{"formula": "Cu(111) (clean surface)", "case": "reaction CF3COOH → O2CCF3* + H*, 0.88 nm² cell, gas at 10 Pa", "xc": "transition-state theory on rev-vdW-DF2//r2SCAN+rVV10", "remark": "this method missed its lab check on sticking probabilities; assumes that the H is carried off", "log10 of the net turnover frequency in s⁻¹ at 150 °C, neglecting competing reactions": 0.1, "log10 of the net turnover frequency in s⁻¹ at 250 °C, neglecting competing reactions": 0.1, "log10 of the net turnover frequency in s⁻¹ at 350 °C, neglecting competing reactions": 0.1, "log10 of the net turnover frequency in s⁻¹ at 450 °C, neglecting competing reactions": 0.2}
{"formula": "amorphous Al2O3 with 7.2×10¹⁴ OH/cm²", "case": "reaction Mo(CO)6 → Mo(CO)5* + CO at a full inhibitor layer of 2,2,6,6-tetramethyl-3,5-heptanedione (enol) (bound by Hthd + OH* → C11H19O2* + H2O; 1.8 per nm²), less one molecule per cell,, 1.11 nm² cell, gas at 10 Pa", "xc": "transition-state theory on rev-vdW-DF2//r2SCAN+rVV10", "remark": "not checked against measurements; one patch of a glass that a learned potential made; the slab has a lower form; with estimated vibrations", "log10 of the net turnover frequency in s⁻¹ at 150 °C, neglecting competing reactions": -8.6, "log10 of the net turnover frequency in s⁻¹ at 250 °C, neglecting competing reactions": -7.1, "log10 of the net turnover frequency in s⁻¹ at 350 °C, neglecting competing reactions": -6.1}
{"formula": "W(110) (clean surface)", "case": "reaction aniline → C6H6N* + H* (by C-H scission), 1.13 nm² cell, gas at 10 Pa", "xc": "transition-state theory on r2SCAN+rVV10", "remark": "this method missed its lab check on sticking probabilities; assumes that the H is carried off; with estimated vibrations", "log10 of the net turnover frequency in s⁻¹ at 150 °C, neglecting competing reactions": 3.9, "log10 of the net turnover frequency in s⁻¹ at 250 °C, neglecting competing reactions": 4.4, "log10 of the net turnover frequency in s⁻¹ at 350 °C, neglecting competing reactions": 4.3, "log10 of the net turnover frequency in s⁻¹ at 450 °C, neglecting competing reactions": 4.3}
{"formula": "amorphous HfO2 with 6.7×10¹⁴ OH/cm²", "case": "reaction O-H* + HfCl4 → O-HfCl3* + HCl at a full inhibitor layer of bis(dimethylamino)dimethylsilane (bound by SiMe2(NMe2)2 + H* → SiC4H12N* + C2H7N; 1.7 per nm²), 1.19 nm² cell, gas at 10 Pa", "xc": "transition-state theory on HSE06-D3(BJ)//r2SCAN+rVV10", "remark": "not checked against measurements; one patch of a glass that a learned potential made; other bonds change too; with estimated vibrations", "log10 of the net turnover frequency in s⁻¹ at 150 °C, neglecting competing reactions": -5.5, "log10 of the net turnover frequency in s⁻¹ at 250 °C, neglecting competing reactions": -1.9, "log10 of the net turnover frequency in s⁻¹ at 350 °C, neglecting competing reactions": 0.5}
{"formula": "Mo(110) (clean surface)", "case": "reaction Mo(CO)6 → Mo(CO)5* + CO* at a full inhibitor layer of benzenethiol (bound by PhSH → C6H5* + S* + ½ H2; 2.0 per nm²), 1.54 nm² cell, gas at 10 Pa", "xc": "transition-state theory on rev-vdW-DF2//r2SCAN+rVV10", "remark": "not checked against measurements; the product can fall back, so it assumes a further step that takes 1 s; with estimated vibrations", "log10 of the net turnover frequency in s⁻¹ at 150 °C, neglecting competing reactions": -5.3, "log10 of the net turnover frequency in s⁻¹ at 250 °C, neglecting competing reactions": -5.1, "log10 of the net turnover frequency in s⁻¹ at 350 °C, neglecting competing reactions": -6.1}
{"formula": "Ru(0001) (clean surface)", "case": "reaction Ru(dmbd)(CO)3 → C9H9O3Ru* + H* (by C-H scission; Ru(dmbd)(CO)3 = tricarbonyl(2,3-dimethylbutadiene)ruthenium), 1.01 nm² cell, gas at 10 Pa", "xc": "transition-state theory on optB88-vdW//r2SCAN+rVV10", "remark": "r2SCAN+rVV10 missed its lab check on sticking probabilities; other bonds change too; with estimated vibrations", "log10 of the net turnover frequency in s⁻¹ at 150 °C, neglecting competing reactions": 4.2, "log10 of the net turnover frequency in s⁻¹ at 250 °C, neglecting competing reactions": 4.1, "log10 of the net turnover frequency in s⁻¹ at 350 °C, neglecting competing reactions": 4.1, "log10 of the net turnover frequency in s⁻¹ at 450 °C, neglecting competing reactions": 4.1}
{"formula": "a-SiO2 (4.1 OH/nm²) bearing O-MoOF3* from O-H* + MoOF4 → O-MoOF3* + HF", "case": "reaction MoOF3* + H2 → MoHOF2* + HF, 1.45 nm² cell, gas at 10 Pa", "xc": "transition-state theory on HSE06-D3(BJ)//r2SCAN+rVV10", "remark": "not checked against measurements; one patch of a glass that a learned potential made; the slab has a lower form", "log10 of the net turnover frequency in s⁻¹ at 150 °C, neglecting competing reactions": -18.1, "log10 of the net turnover frequency in s⁻¹ at 250 °C, neglecting competing reactions": -14.2, "log10 of the net turnover frequency in s⁻¹ at 350 °C, neglecting competing reactions": -11.5, "log10 of the net turnover frequency in s⁻¹ at 450 °C, neglecting competing reactions": -9.6}
{"formula": "amorphous Si3N4 film surface with NH2 and NH site densities of 4.3 and 4.3 nm⁻², respectively", "case": "reaction [C4H10O3Si]H* + MoO2Cl2 → [C4H10O3Si]MoO2Cl* + HCl at a full inhibitor layer of butyltrihydroxysilane (bound by Si(nBu)(OH)3 + NH2* → SiC4H11O3* + NH3; 3.4 per nm²), less one molecule per cell,, 1.16 nm² cell, gas at 10 Pa", "xc": "transition-state theory on ωB97M-V//r2SCAN+rVV10", "remark": "not checked against measurements; its edge-sharing tetrahedra may be unusually reactive; one patch of a glass that a learned potential made; the reference layer relaxed to a lower form; the slab has a lower form; with estimated vibrations", "log10 of the net turnover frequency in s⁻¹ at 250 °C, neglecting competing reactions": -0.3, "log10 of the net turnover frequency in s⁻¹ at 400 °C, neglecting competing reactions": -0.4, "log10 of the net turnover frequency in s⁻¹ at 550 °C, neglecting competing reactions": -0.5}
{"formula": "pristine (100) surface of TiN", "case": "reaction RuO4 → RuO3* + O* at a full inhibitor layer of pyrrole (bound by pyrrole → C4H4N* + ½ H2; 3.9 per nm²), less one molecule per cell,, 1.78 nm² cell, gas at 10 Pa", "xc": "transition-state theory on optB88-vdW//r2SCAN+rVV10", "remark": "not checked against measurements; an unconfirmed saddle; other bonds change too; the inhibitors move aside, over an unknown barrier; with estimated vibrations", "log10 of the net turnover frequency in s⁻¹ at 150 °C, neglecting competing reactions": 4.3, "log10 of the net turnover frequency in s⁻¹ at 250 °C, neglecting competing reactions": 4.3, "log10 of the net turnover frequency in s⁻¹ at 350 °C, neglecting competing reactions": 4.2}
{"formula": "Cl-terminated Si(100)-(2×1), one Cl per surface dimer atom", "case": "reaction Cl* + aniline → NHPh* + HCl, 1.18 nm² cell, gas at 10 Pa", "xc": "transition-state theory on rev-vdW-DF2//r2SCAN+rVV10", "remark": "this method missed its lab check on sticking probabilities; the saddle may be that of another motion", "log10 of the net turnover frequency in s⁻¹ at 150 °C, neglecting competing reactions": -6.8, "log10 of the net turnover frequency in s⁻¹ at 250 °C, neglecting competing reactions": -5.7, "log10 of the net turnover frequency in s⁻¹ at 350 °C, neglecting competing reactions": -5.0, "log10 of the net turnover frequency in s⁻¹ at 450 °C, neglecting competing reactions": -4.4}
{"formula": "amorphous TiO2 with 4.1×10¹⁴ OH/cm²", "case": "reaction O-H* + TiCl4 → O-TiCl3* + HCl at a full inhibitor layer of bis(dimethylamino)dimethylsilane (bound by SiMe2(NMe2)2 + H* → SiC4H12N* + C2H7N; 2.0 per nm²), less one molecule per cell,, 1.46 nm² cell, gas at 10 Pa", "xc": "transition-state theory on r2SCAN+rVV10", "remark": "not checked against measurements; one patch of a glass that a learned potential made; with estimated vibrations", "log10 of the net turnover frequency in s⁻¹ at 150 °C, neglecting competing reactions": 4.2, "log10 of the net turnover frequency in s⁻¹ at 250 °C, neglecting competing reactions": 3.9, "log10 of the net turnover frequency in s⁻¹ at 350 °C, neglecting competing reactions": 3.4}
{"formula": "amorphous Ta2O5 with 4.7×10¹⁴ OH/cm²", "case": "reaction O-H* + Ru(EtCp)2 → O-Ru(EtCp)* + EtCpH (Ru(EtCp)2 = bis(ethylcyclopentadienyl)ruthenium) at a full inhibitor layer of acetic acid (bound by AcOH + OH* → C2H3O2* + H2O; 3.9 per nm²), less one molecule per cell,, 1.27 nm² cell, gas at 10 Pa", "xc": "transition-state theory on r2SCAN+rVV10", "remark": "not checked against measurements; no saddle was found; one patch of a glass that a learned potential made; other bonds change too; the products lie above the transition state; the slab has a lower form; with estimated vibrations", "log10 of the net turnover frequency in s⁻¹ at 150 °C, neglecting competing reactions": -13.2, "log10 of the net turnover frequency in s⁻¹ at 250 °C, neglecting competing reactions": -8.7, "log10 of the net turnover frequency in s⁻¹ at 350 °C, neglecting competing reactions": -6.6}